Simulation summary

hcp holmium (P6_3/mmc) was studied in revPBE (remark: 4f moments left out), where its spin moment of Ho equals 0.00 μB. In experiments on it, the ordered moment is 9.5 μB (hexagonal, for Ho, neutron diffraction).